We ran r2SCAN+rVV10 with HSE06 band edges on a chlorine interstitial (Cl(i)) in 2H-MoS2 (optimal growth conditions for doping, Cl at -1.2 eV on a chemical-potential scale where the pure element is 0) (remark: a lower state may be missing; not converged with the cell's size; not checked against measurements) and found that its defect formation energy at the valence band maximum (q = +1) is 3.36 eV, its defect formation energy at the valence band maximum (q = -1) is 4.45 eV and its formation energy ΔE_f with the Fermi level at the center of the bandgap is 3.71 eV.

We ran r2SCAN+rVV10 with HSE06 band edges on a chromium interstitial (Cr(i)) in zinc-blende AlSb (optimal growth conditions for doping, Cr at -0.13 eV on a chemical-potential scale where the pure element is 0) (remark: a lower state may be missing; the defect may not keep this charge in a larger cell; not checked against measurements) and found that its defect formation energy at the valence band maximum (q = +3) is 1.71 eV and its defect formation energy at the valence band maximum (q = -2) is 6.29 eV.

We ran r2SCAN+rVV10 with HSE06 band edges on a lithium-on-cadmium substitution (Li(Cd)) in wurtzite CdS (P63mc, #186) (dopant-favourable growth limit, (Δμ_Li, Δμ_Cd) = (-2.27, -1.57) eV with respect to the elements) (remark: not checked against measurements) and found that its defect formation energy at the valence band maximum (q = +1) is 1.11 eV, its defect formation energy at the valence band maximum (q = -1) is 1.57 eV and its formation energy ΔE_f with the Fermi level at the center of the bandgap is 0.46 eV.

We ran r2SCAN with HSE06 band edges on a cobalt-on-beryllium substitution (Co(Be)) in wurtzite BeO (dopant-favourable growth limit, (Δμ_Co, Δμ_Be) = (0, -3.52) eV with respect to the elements) (remark: an unsure finite-size correction; not checked against measurements) and found that its defect formation energy at the valence band maximum (q = -3) is 25.29 eV.

We ran DFT-HSE06 on interstitial W in ferroelectric LiNbO3 (R3c) (with the pure elements as reservoirs) (remark: a lower state may be missing; a hybrid suits this metal reservoir poorly; not checked against measurements) and found that its defect formation energy at the valence band maximum (q = +4) is -11.94 eV, its defect formation energy at the valence band maximum (q = +1) is -0.03 eV and its defect formation energy at the valence band maximum (q = 0) is 4.20 eV.

When Ce on Pb's site in Pb2ZrTiO6 (R3m) (on the 3a site with 9 O neighbours at a mean 2.77 Å, in the growth that favours it most, with chemical potentials relative to the elements of -6.18 eV for Ce and 0 eV for Pb) is calculated with r2SCAN with HSE06 band edges (remark: not checked against measurements), the defect formation energy at the valence band maximum (q = +2) is -3.22 eV, the defect formation energy at the valence band maximum (q = +1) is -1.62 eV and the formation energy ΔE_f with the Fermi level at the center of the bandgap is 0.32 eV.

When a tin-on-carbon substitution (Sn(C)) in 4H-SiC (Wyckoff 2b site with 4 Si neighbours, mean distance 1.88 Å, under the most favourable growth conditions, Δμ_Sn = 0 eV and Δμ_C = -0.59 eV relative to the elemental phases) is calculated with r2SCAN with HSE06 band edges (remark: not converged with the cell's size; not checked against measurements), the defect formation energy at the valence band maximum (q = +2) is 6.23 eV, the defect formation energy at the valence band maximum (q = +1) is 6.80 eV, the defect formation energy at the valence band maximum (q = 0) is 7.91 eV and the formation energy ΔE_f with the Fermi level at the center of the bandgap is 7.91 eV.

We ran r2SCAN with HSE06 band edges on Y on Al's site in CuAu-ordered GaAlAs2 (P-4m2) (an ordered alloy, in the growth that favours it most, with chemical potentials relative to the elements of -3.64 eV for Y and -1.25 eV for Al) (remark: the defect may not keep this charge in a larger cell; not checked against measurements) and found that its defect formation energy at the valence band maximum (q = -1) is 4.68 eV.

When an arsenic-on-gallium substitution (As(Ga)) in beta-Ga2O3 (4i site, CN = 6 (O), d_avg = 2.00 Å, optimal growth limit for incorporation, with μ_As − μ_As(elemental) = -0.93 eV and μ_Ga − μ_Ga(elemental) = -2.99 eV) is calculated with r2SCAN with HSE06 band edges (remark: not checked against measurements), the defect formation energy at the valence band maximum (q = +2) is -3.96 eV, the defect formation energy at the valence band maximum (q = +1) is -0.92 eV, the defect formation energy at the valence band maximum (q = 0) is 1.77 eV and the formation energy ΔE_f with the Fermi level at the center of the bandgap is 0.23 eV.

We ran r2SCAN with HSE06 band edges on C on F's site in rhombohedral YOF (R-3m) (in the growth that favours it most, with chemical potentials relative to the elements of 0 eV for C and -5.77 eV for F) (remark: not checked against measurements) and found that its defect formation energy at the valence band maximum (q = +3) is -4.91 eV, its defect formation energy at the valence band maximum (q = +2) is -1.73 eV, its defect formation energy at the valence band maximum (q = +1) is 1.34 eV, its defect formation energy at the valence band maximum (q = 0) is 5.35 eV, its defect formation energy at the valence band maximum (q = -1) is 8.99 eV and its defect formation energy at the valence band maximum (q = -2) is 13.40 eV.

We ran r2SCAN with HSE06 band edges on a chromium-on-silicon substitution (Cr(Si)) in sinoite (Si2ON2) (dopant-favourable growth limit, (Δμ_Cr, Δμ_Si) = (-0.72, -1.69) eV with respect to the elements) (remark: not checked against measurements) and found that its defect formation energy at the valence band maximum (q = +2) is 0.70 eV, its defect formation energy at the valence band maximum (q = +1) is 0.77 eV, its defect formation energy at the valence band maximum (q = 0) is 2.09 eV, its defect formation energy at the valence band maximum (q = -1) is 5.82 eV, its defect formation energy at the valence band maximum (q = -2) is 11.20 eV and its formation energy ΔE_f with the Fermi level at the center of the bandgap is 2.09 eV.

We ran r2SCAN with HSE06 band edges on a hafnium-on-zirconium substitution (Hf(Zr)) in ZrO2 (Pca21, #29) (dopant-favourable growth limit, (Δμ_Hf, Δμ_Zr) = (-0.68, -0.46) eV with respect to the elements) (remark: not checked against measurements) and found that its defect formation energy at the valence band maximum (q = +2) is -1.11 eV, its defect formation energy at the valence band maximum (q = 0) is 0.07 eV and its formation energy ΔE_f with the Fermi level at the center of the bandgap is 0.07 eV.

We ran r2SCAN with HSE06 band edges on interstitial Ti in zinc-blende GaAs (F-43m) (in the growth that favours it most, with chemical potentials relative to the elements of -1.32 eV for Ti) (remark: a lower state may be missing; an unsure finite-size correction; not checked against measurements) and found that its defect formation energy at the valence band maximum (q = +4) is 2.17 eV and its defect formation energy at the valence band maximum (q = +3) is 1.79 eV.

When a beryllium-on-indium substitution (Be(In)) in ordered In0.125Al0.875N (Cm, #8) (ordered alloy, Be and In chemical potentials of -1.89 and 0 eV, respectively, referenced to the pure elements) is calculated with r2SCAN with HSE06 band edges (remark: not checked against measurements), the defect formation energy at the valence band maximum (q = +3) is 1.73 eV, the defect formation energy at the valence band maximum (q = +2) is 1.70 eV, the defect formation energy at the valence band maximum (q = +1) is 2.09 eV, the defect formation energy at the valence band maximum (q = -1) is 2.59 eV and the formation energy ΔE_f with the Fermi level at the center of the bandgap is 0.33 eV.

When a gold-on-silicon substitution (Au(Si)) in ordered Ge0.25Si0.75 (P-4m2, #115) (chemically ordered alloy, 2g lattice site, coordination shell of 2 Si and 2 Ge with mean radius 2.38 Å, chemical potential limit most favourable to the defect (Au: -0.02 eV, Si: 0 eV, pure elements taken as zero)) is calculated with r2SCAN with HSE06 band edges (remark: the defect may not keep this charge in a larger cell; not checked against measurements), the defect formation energy at the valence band maximum (q = -2) is 3.80 eV.

We ran r2SCAN with HSE06 band edges on a phosphorus-on-copper substitution (P(Cu)) in Cu2O (Pn-3m, #224) (dopant-favourable growth limit, (Δμ_P, Δμ_Cu) = (-4.59, 0) eV with respect to the elements) (remark: not checked against measurements) and found that its defect formation energy at the valence band maximum (q = +2) is 4.34 eV, its defect formation energy at the valence band maximum (q = +1) is 4.70 eV, its defect formation energy at the valence band maximum (q = 0) is 6.14 eV, its defect formation energy at the valence band maximum (q = -1) is 6.46 eV, its defect formation energy at the valence band maximum (q = -2) is 8.20 eV and its formation energy ΔE_f with the Fermi level at the center of the bandgap is 5.44 eV.

When Ge on Hf's site in HfZrO4 (Cmmm) (in the growth that favours it most, with chemical potentials relative to the elements of -3.38 eV for Ge and -9.21 eV for Hf) is calculated with r2SCAN with HSE06 band edges + a polaron self-interaction correction (remark: the host itself is unstable; the chemical potentials are unsure; not checked against measurements), the defect formation energy at the valence band maximum (q = +1) is 0.26 eV.

We ran r2SCAN+rVV10 with HSE06 band edges + a hydrogenic model with r2SCAN's band mass on a sodium interstitial (Na(i)) in ordered In0.75Al0.25As (P-43m, #215) (ordered alloy, under the most favorable growth conditions for the defect, Δμ_Na = -0.7 eV relative to the elemental phase) (remark: a lower state may be missing; not checked against measurements) and found that its defect formation energy at the valence band maximum (q = 0) is 0.87 eV.

We ran r2SCAN with HSE06 band edges on Y on Ge's site in alpha-quartz GeO2 (P3121) (in the growth that favours it most, with chemical potentials relative to the elements of -8.78 eV for Y and -3.08 eV for Ge) (remark: not converged with the cell's size; not checked against measurements) and found that its defect formation energy at the valence band maximum (q = +3) is -0.56 eV, its defect formation energy at the valence band maximum (q = +2) is 1.71 eV, its defect formation energy at the valence band maximum (q = +1) is 2.28 eV, its defect formation energy at the valence band maximum (q = -1) is 6.17 eV and its formation energy ΔE_f with the Fermi level at the center of the bandgap is 3.43 eV.

We ran DFT-HSE06 on interstitial F in tetragonal PbTiO3 (P4mm) (with the pure elements as reservoirs) (remark: a lower state may be missing; the guest may have taken a host atom's site; not checked against measurements) and found that its defect formation energy at the valence band maximum (q = +1) is -1.06 eV.

We ran DFT-HSE06 on interstitial As in HfO2 (Pca21) (with the pure elements as reservoirs) (remark: a lower state may be missing; not checked against measurements) and found that its defect formation energy at the valence band maximum (q = +1) is 4.11 eV and its defect formation energy at the valence band maximum (q = -1) is 11.56 eV.

We ran r2SCAN with HSE06 band edges on a chlorine-on-nitrogen substitution (Cl(N)) in ordered Ga0.125Al0.875N (Cm, #8) (ordered alloy, site 4b, coordination 3 Al + 1 Ga, mean host bond length 1.90 Å, optimal growth conditions for incorporation on this site, μ(Cl) = -1.82 eV and μ(N) = -1.3 eV with respect to the elements) (remark: not converged with the cell's size; not checked against measurements) and found that its defect formation energy at the valence band maximum (q = +1) is 2.86 eV and its defect formation energy at the valence band maximum (q = -1) is 13.12 eV.

When an indium-on-tantalum substitution (In(Ta)) in B-Ta2O5 (C2/c, #15) (dopant-favourable growth limit, (Δμ_In, Δμ_Ta) = (-3.33, -8.07) eV with respect to the elements) is calculated with r2SCAN with HSE06 band edges + a polaron self-interaction correction (remark: not checked against measurements), the defect formation energy at the valence band maximum (q = -1) is 5.03 eV.

We ran r2SCAN with HSE06 band edges on a nitrogen-on-selenium substitution (N(Se)) in zinc-blende ZnSe (F-43m, #216) (dopant-favourable growth limit, (Δμ_N, Δμ_Se) = (-1.03, -1.7) eV with respect to the elements) (remark: not checked against measurements) and found that its defect formation energy at the valence band maximum (q = +1) is 3.63 eV, its defect formation energy at the valence band maximum (q = -1) is 2.99 eV and its formation energy ΔE_f with the Fermi level at the center of the bandgap is 1.78 eV.